Relaxed structures from a DFT study of interstitial Li at the In core of the perfect 60° dislocation in InP (F-43m)

They can include metastable forms and reference structures, such as a clean host or a free molecule. Learned potentials proposed many of the starting structures, and made any amorphous part.

The defect in the dipole's cell (In288LiP288, net moment 1 μB), relaxed in r2SCAN:
577
Lattice="19.6787 -20.5315 -0.9592 23.5939 20.5315 0.4259 0 0 16.707" pbc="T T T"
P 23.906 -3.859 -0.062
In 19.046 -2.974 -0.067
In 26.283 -2.954 -0.058
Li 28.99 -4.586 0.042
P 16.709 -3.883 0.04
P 21.704 -7.263 0.124
P 29.085 -7.166 0.133
In 24.104 -6.415 0.093
P 31.527 -3.571 0.083
P 21.519 -17.531 0.21
In 23.975 -16.659 0.204
P 24.137 -14.089 0.224
In 26.583 -13.263 0.229
P 26.636 -10.668 0.192
In 21.77 -9.823 0.2
In 29.073 -9.827 0.216
In 16.904 -6.42 0.208
In 31.584 -6.256 0.194
P 11.42 -0.63 0.238
In 16.805 -16.682 0.269
P 16.948 -14.128 0.338
In 19.34 -13.245 0.263
P 19.374 -10.688 0.262
In 14.622 -9.848 0.4
P 14.55 -7.318 0.411
In 34.278 -2.866 0.39
P 12.245 -10.707 0.538
In 12.061 -3.084 0.455
In 9.825 -6.616 0.644
P 42.151 -0.465 0.581
In 37.533 0.425 0.592
P 35.091 -0.421 0.651
P 7.41 -7.328 0.77
P 9.803 -4.127 0.802
P 38.007 2.953 0.77
In 5.357 -2.932 0.932
In 35.857 7.308 0.893
In 33.437 4.083 0.964
P 33.441 6.59 1.01
P 6.042 -0.446 1.141
In 1.327 0.467 1.105
In 31.015 10.687 1.114
In 8.572 0.384 1.164
P 9.214 2.899 1.194
P 31.05 3.316 1.151
In 28.655 7.369 1.211
P 28.613 9.892 1.225
In 31.473 0.82 1.284
In 11.794 3.602 1.277
P 11.774 6.254 1.255
P 26.31 6.422 1.319
In 14.19 7.204 1.321
P 14.212 9.823 1.256
P 21.487 9.811 1.346
In 16.651 10.668 1.325
In 23.886 10.692 1.315
P 23.951 13.249 1.347
P 16.731 13.252 1.323
In 26.344 14.156 1.302
P 16.856 2.954 1.445
In 26.459 3.875 1.369
P 19.116 6.387 1.386
In 21.521 7.249 1.378
In 19.179 14.093 1.364
P 19.404 16.655 1.427
P 26.543 16.705 1.394
In 21.864 17.55 1.435
P 14.921 -0.558 1.465
P 24.11 2.966 1.485
In 19.263 3.822 1.479
In 17.26 0.403 1.633
P 22.152 -0.462 1.73
P 29.304 -0.377 1.732
In 24.511 0.435 1.735
P 20.274 -3.854 2.043
In 22.649 -2.984 2.007
P 27.69 -3.796 2.072
In 15.499 -3.006 2.11
P 25.356 -7.253 2.195
In 20.48 -6.404 2.207
In 30.159 -2.777 2.177
P 17.937 -17.569 2.349
In 20.354 -16.661 2.304
P 20.521 -14.102 2.346
In 22.936 -13.238 2.313
P 22.985 -10.67 2.291
P 30.278 -10.719 2.319
In 25.404 -9.83 2.279
P 18.105 -7.281 2.296
P 32.744 -7.168 2.318
In 27.768 -6.406 2.259
In 15.793 -13.246 2.436
In 18.182 -9.829 2.355
P 15.802 -10.705 2.475
In 13.36 -6.481 2.513
In 35.22 -6.388 2.451
P 13.22 -3.96 2.522
P 35.396 -3.814 2.504
In 11.048 -9.909 2.644
In 37.919 -2.987 2.56
P 11.014 -7.401 2.715
P 38.587 -0.488 2.693
In 41.032 0.432 2.678
In 33.865 0.648 2.682
In 6.285 -6.439 2.877
In 8.775 -3.174 2.919
In 36.912 3.899 2.864
P 6.373 -3.905 3.002
P 34.529 3.113 3.006
P 37.003 6.431 2.962
In 32.25 7.377 3.118
P 2.453 -0.427 3.19
In 4.921 0.463 3.225
P 32.217 9.891 3.187
P 9.526 -0.732 3.283
P 5.48 2.995 3.25
In 7.989 3.794 3.277
In 29.905 4.07 3.259
P 8.104 6.383 3.282
P 29.853 6.584 3.293
In 10.568 7.182 3.329
In 13.012 10.735 3.332
In 27.442 10.737 3.325
In 13.557 0.255 3.428
P 13.138 2.84 3.388
P 15.452 6.368 3.426
In 25.116 7.279 3.411
P 17.864 9.807 3.419
P 25.068 9.83 3.398
In 20.286 10.664 3.435
P 27.479 13.273 3.38
In 22.783 14.113 3.443
P 27.632 3.032 3.486
In 15.553 3.779 3.502
P 22.735 6.397 3.471
In 17.876 7.23 3.465
P 20.366 13.23 3.45
P 23.011 16.669 3.515
In 25.432 17.591 3.495
P 20.517 2.967 3.587
In 22.897 3.843 3.56
P 18.538 -0.459 3.765
P 25.778 -0.449 3.844
In 20.908 0.425 3.784
In 28.106 0.535 3.774
P 23.933 -3.847 4.112
In 19.046 -2.975 4.112
In 26.331 -2.96 4.144
P 16.708 -3.884 4.217
P 21.706 -7.258 4.302
P 29.098 -7.194 4.327
In 24.107 -6.407 4.276
P 31.588 -3.551 4.277
P 21.517 -17.531 4.387
In 16.794 -16.685 4.441
In 23.974 -16.659 4.38
P 24.137 -14.091 4.401
In 26.582 -13.262 4.407
In 19.338 -13.245 4.439
P 19.375 -10.688 4.439
P 26.642 -10.673 4.371
In 21.772 -9.82 4.378
In 29.076 -9.811 4.399
In 16.903 -6.422 4.384
In 31.52 -6.206 4.367
P 11.421 -0.63 4.416
P 16.944 -14.13 4.514
In 14.62 -9.852 4.575
P 14.549 -7.322 4.587
In 12.062 -3.084 4.633
In 34.223 -2.849 4.576
P 12.243 -10.716 4.714
In 37.423 0.442 4.75
In 9.826 -6.615 4.821
P 42.154 -0.469 4.757
P 34.93 -0.36 4.77
P 7.41 -7.328 4.948
P 37.988 2.955 4.939
P 9.803 -4.127 4.979
In 5.357 -2.933 5.109
In 33.453 4.057 5.113
In 35.853 7.299 5.065
P 33.439 6.566 5.185
P 6.044 -0.447 5.317
In 8.573 0.383 5.34
In 1.327 0.467 5.281
P 31.084 3.222 5.321
In 31.016 10.687 5.292
P 9.214 2.899 5.37
P 11.773 6.255 5.431
In 28.653 7.376 5.388
P 14.211 9.823 5.435
P 28.613 9.897 5.406
In 11.794 3.604 5.453
P 26.308 6.432 5.503
In 14.189 7.205 5.498
P 21.487 9.811 5.523
In 16.649 10.669 5.501
In 23.886 10.691 5.492
P 23.952 13.248 5.524
P 16.732 13.252 5.501
In 19.179 14.093 5.542
In 26.345 14.154 5.482
P 14.921 -0.558 5.642
P 16.857 2.954 5.623
In 26.443 3.888 5.567
P 19.116 6.387 5.563
In 21.521 7.249 5.557
P 19.406 16.653 5.604
P 26.545 16.703 5.572
In 21.865 17.546 5.611
P 24.104 2.962 5.664
In 19.264 3.822 5.656
In 17.26 0.402 5.811
P 22.162 -0.462 5.903
P 29.317 -0.41 5.903
In 24.526 0.43 5.896
P 20.282 -3.851 6.218
P 27.684 -3.799 6.244
In 22.661 -2.986 6.179
In 31.416 0.878 6.187
In 15.499 -3.007 6.287
In 30.125 -2.872 6.299
P 25.372 -7.245 6.368
In 20.481 -6.402 6.384
In 27.791 -6.376 6.39
P 17.929 -17.57 6.52
In 20.349 -16.661 6.478
P 20.519 -14.102 6.521
In 22.936 -13.235 6.489
P 22.988 -10.668 6.467
P 30.28 -10.725 6.495
In 18.184 -9.826 6.531
In 25.408 -9.821 6.451
P 18.106 -7.279 6.473
P 32.731 -7.155 6.474
In 15.799 -13.239 6.614
In 35.207 -6.38 6.618
P 15.804 -10.7 6.652
In 13.359 -6.483 6.689
P 13.221 -3.962 6.699
P 35.4 -3.803 6.662
In 37.918 -2.983 6.733
In 11.048 -9.912 6.819
P 38.55 -0.474 6.829
In 41.008 0.433 6.835
P 11.014 -7.404 6.891
In 34.043 0.675 6.964
In 36.94 3.915 7.046
In 6.285 -6.441 7.055
In 8.774 -3.176 7.096
P 37.008 6.444 7.141
P 6.373 -3.906 7.179
P 34.55 3.158 7.191
In 32.259 7.37 7.292
P 2.457 -0.427 7.363
In 4.923 0.463 7.4
P 5.481 2.995 7.426
In 29.919 4.07 7.419
P 32.218 9.884 7.362
P 9.525 -0.733 7.46
In 7.99 3.794 7.454
P 8.105 6.381 7.458
P 29.862 6.576 7.461
In 10.57 7.183 7.508
In 13.006 10.749 7.505
In 27.444 10.731 7.509
In 13.555 0.254 7.603
P 13.137 2.839 7.564
P 15.451 6.368 7.603
In 17.875 7.23 7.641
In 25.114 7.284 7.594
P 17.863 9.806 7.595
P 25.066 9.833 7.578
In 20.284 10.664 7.611
P 20.366 13.229 7.627
P 27.479 13.269 7.56
In 22.783 14.112 7.62
P 27.647 3.02 7.657
In 15.552 3.779 7.678
In 22.897 3.84 7.741
P 22.735 6.395 7.65
P 23.013 16.668 7.691
In 25.432 17.593 7.669
P 20.516 2.966 7.765
P 18.543 -0.458 7.941
P 25.764 -0.465 8.02
In 20.915 0.424 7.957
In 28.082 0.511 7.955
P 23.934 -3.846 8.292
In 19.05 -2.975 8.286
In 26.342 -2.98 8.298
In 24.111 -6.406 8.442
P 16.711 -3.883 8.393
P 31.584 -3.563 8.436
P 26.643 -10.671 8.544
P 21.709 -7.257 8.477
P 29.094 -7.188 8.485
In 31.521 -6.216 8.54
P 21.516 -17.531 8.559
In 16.803 -16.682 8.621
In 23.973 -16.659 8.554
P 24.137 -14.09 8.576
In 26.582 -13.26 8.581
In 19.34 -13.243 8.616
P 19.376 -10.686 8.615
In 21.773 -9.818 8.553
In 29.076 -9.804 8.567
In 16.902 -6.421 8.561
P 11.42 -0.633 8.592
P 16.947 -14.127 8.692
In 34.223 -2.881 8.744
In 14.619 -9.852 8.753
P 14.548 -7.322 8.764
In 12.06 -3.087 8.809
P 12.241 -10.716 8.892
P 42.147 -0.464 8.912
In 37.491 0.437 8.943
In 9.825 -6.619 8.998
P 35.024 -0.413 9.003
P 7.41 -7.334 9.125
P 37.999 2.959 9.123
P 9.802 -4.13 9.156
In 35.853 7.299 9.247
In 5.357 -2.932 9.286
In 33.445 4.058 9.309
In 1.324 0.468 9.448
P 33.438 6.567 9.367
P 6.044 -0.447 9.494
In 8.573 0.383 9.517
P 9.214 2.898 9.546
P 31.083 3.197 9.493
In 31.016 10.68 9.469
In 11.795 3.602 9.63
P 11.775 6.251 9.607
In 28.666 7.347 9.572
P 14.209 9.826 9.607
P 28.618 9.874 9.583
In 26.459 3.881 9.745
P 19.114 6.387 9.739
P 26.312 6.424 9.678
In 14.188 7.208 9.673
In 21.518 7.25 9.732
P 21.485 9.811 9.699
In 16.647 10.671 9.674
In 23.882 10.693 9.671
P 23.951 13.25 9.702
P 16.728 13.254 9.668
In 19.176 14.094 9.714
In 26.342 14.16 9.656
P 26.543 16.707 9.748
P 14.919 -0.559 9.817
P 16.854 2.953 9.798
P 24.114 2.962 9.841
In 19.261 3.822 9.832
P 19.408 16.655 9.773
In 21.866 17.548 9.785
In 17.258 0.402 9.983
P 22.166 -0.461 10.081
P 29.327 -0.413 10.079
In 24.531 0.43 10.075
P 20.282 -3.85 10.396
P 27.685 -3.803 10.424
In 22.661 -2.985 10.352
In 31.449 0.845 10.364
P 25.372 -7.246 10.54
In 27.791 -6.381 10.547
In 15.498 -3.008 10.462
In 30.127 -2.879 10.453
P 22.989 -10.668 10.642
In 25.409 -9.822 10.622
P 18.105 -7.278 10.649
In 20.48 -6.402 10.557
P 17.939 -17.567 10.699
In 20.356 -16.659 10.655
P 20.523 -14.1 10.698
In 22.938 -13.235 10.665
P 30.28 -10.729 10.664
In 18.184 -9.826 10.707
P 32.732 -7.163 10.651
In 15.8 -13.239 10.792
P 15.804 -10.7 10.829
In 35.209 -6.394 10.793
P 35.406 -3.82 10.833
In 13.358 -6.484 10.866
P 13.22 -3.963 10.875
In 37.923 -2.992 10.907
In 11.046 -9.915 10.998
P 38.604 -0.492 11.012
In 41.046 0.433 11.013
P 11.013 -7.406 11.068
In 34.072 0.674 11.139
In 6.285 -6.44 11.229
In 36.94 3.917 11.228
In 8.774 -3.175 11.273
P 37.008 6.444 11.321
P 6.372 -3.905 11.355
P 34.55 3.158 11.38
P 2.452 -0.424 11.535
In 32.256 7.365 11.477
P 32.216 9.879 11.541
P 9.525 -0.733 11.637
In 4.92 0.464 11.575
P 5.479 2.995 11.601
In 7.989 3.793 11.629
In 29.949 4.017 11.636
P 8.104 6.38 11.633
P 29.871 6.535 11.645
P 13.136 2.839 11.742
In 10.569 7.18 11.681
In 13.006 10.743 11.68
In 27.44 10.738 11.672
P 27.477 13.274 11.731
In 13.556 0.255 11.781
P 27.652 3.012 11.838
P 15.451 6.368 11.778
P 22.732 6.396 11.824
In 17.874 7.231 11.817
In 25.113 7.279 11.768
P 17.862 9.807 11.769
P 25.066 9.83 11.752
In 20.283 10.665 11.787
P 20.364 13.231 11.8
In 22.781 14.115 11.796
In 25.431 17.594 11.847
P 20.515 2.968 11.938
In 15.552 3.779 11.854
In 22.896 3.843 11.912
P 23.011 16.671 11.867
P 18.536 -0.46 12.114
In 20.905 0.425 12.126
In 28.106 0.506 12.141
P 25.776 -0.458 12.202
P 23.93 -3.85 12.473
In 19.045 -2.976 12.461
In 26.33 -2.977 12.454
P 29.1 -7.203 12.642
In 24.102 -6.411 12.607
P 16.707 -3.885 12.569
P 31.599 -3.569 12.589
P 21.519 -17.53 12.738
In 23.976 -16.659 12.732
P 26.641 -10.675 12.718
In 21.772 -9.821 12.728
In 29.077 -9.819 12.736
P 21.703 -7.26 12.652
In 16.902 -6.423 12.738
In 31.524 -6.218 12.713
In 16.809 -16.681 12.798
P 24.137 -14.091 12.753
In 26.582 -13.264 12.756
In 19.342 -13.243 12.792
P 19.375 -10.687 12.791
P 11.421 -0.631 12.769
P 16.949 -14.127 12.868
In 14.617 -9.854 12.93
P 14.548 -7.324 12.941
In 34.234 -2.891 12.911
In 12.061 -3.085 12.985
P 12.24 -10.721 13.07
P 42.162 -0.467 13.098
P 35.079 -0.439 13.147
In 37.536 0.434 13.11
In 9.825 -6.616 13.174
P 7.409 -7.328 13.3
P 9.802 -4.128 13.332
P 38.006 2.96 13.3
In 35.847 7.292 13.427
In 5.356 -2.931 13.462
In 33.423 4.038 13.502
P 33.433 6.551 13.548
In 1.334 0.468 13.629
In 31.015 10.687 13.643
P 6.04 -0.445 13.67
In 8.57 0.384 13.694
P 9.213 2.899 13.723
P 31.092 3.119 13.72
In 28.651 7.372 13.722
P 28.612 9.894 13.746
In 11.793 3.603 13.808
P 11.773 6.254 13.786
In 14.189 7.204 13.85
P 14.21 9.822 13.782
In 23.884 10.693 13.845
P 16.732 13.249 13.844
In 26.343 14.157 13.833
In 26.46 3.869 13.927
P 19.115 6.388 13.916
P 26.31 6.417 13.85
In 21.519 7.25 13.91
P 21.485 9.812 13.876
In 16.649 10.666 13.852
P 23.95 13.251 13.877
In 19.178 14.091 13.891
P 26.542 16.706 13.925
P 14.921 -0.558 13.995
P 16.855 2.954 13.975
P 24.107 2.967 14.013
In 19.262 3.823 14.008
P 19.408 16.653 13.953
In 21.866 17.549 13.963
P 22.147 -0.463 14.249
In 17.259 0.403 14.162
In 24.504 0.436 14.235
P 29.336 -0.39 14.267
In 22.647 -2.985 14.527
P 20.273 -3.854 14.571
P 27.69 -3.822 14.617
In 15.499 -3.007 14.639
In 30.15 -2.819 14.569
P 25.344 -7.262 14.714
In 20.48 -6.404 14.735
In 27.756 -6.436 14.672
In 20.357 -16.661 14.833
In 22.936 -13.24 14.842
P 22.982 -10.673 14.819
P 30.278 -10.719 14.845
In 25.402 -9.838 14.796
P 18.105 -7.28 14.826
P 32.743 -7.171 14.816
In 31.45 0.822 14.845
P 17.941 -17.567 14.878
P 20.521 -14.102 14.876
In 18.184 -9.827 14.884
In 15.801 -13.24 14.968
P 15.804 -10.7 15.006
In 13.36 -6.481 15.042
In 35.22 -6.398 14.972
P 35.401 -3.824 15.01
P 13.221 -3.96 15.052
In 37.925 -2.988 15.086
In 11.048 -9.909 15.173
P 11.014 -7.401 15.244
P 38.613 -0.492 15.197
In 41.051 0.432 15.194
In 34.167 0.645 15.279
In 6.285 -6.44 15.407
In 8.774 -3.175 15.449
In 36.94 3.913 15.407
P 6.372 -3.904 15.532
P 37.011 6.442 15.498
P 34.554 3.149 15.562
In 32.248 7.378 15.646
P 2.452 -0.425 15.719
P 32.217 9.892 15.715
P 9.525 -0.732 15.813
In 4.92 0.464 15.755
P 5.48 2.995 15.78
In 7.99 3.794 15.807
In 29.921 4.1 15.756
P 8.104 6.383 15.811
P 29.845 6.604 15.802
P 13.137 2.84 15.918
In 10.568 7.182 15.862
In 25.117 7.28 15.94
P 17.863 9.807 15.948
P 25.067 9.831 15.927
In 13.012 10.734 15.857
In 27.443 10.732 15.852
P 27.479 13.27 15.908
In 13.556 0.255 15.958
P 27.662 2.994 16.009
In 15.553 3.779 16.032
P 15.452 6.368 15.956
P 22.736 6.395 16.001
In 17.875 7.23 15.995
In 20.285 10.665 15.965
P 20.364 13.231 15.98
In 22.782 14.114 15.974
P 23.01 16.671 16.046
In 25.431 17.594 16.024
P 20.515 2.968 16.116
In 22.895 3.841 16.091
P 18.539 -0.458 16.294
In 20.91 0.426 16.309
In 28.048 0.46 16.308
P 25.712 -0.457 16.367
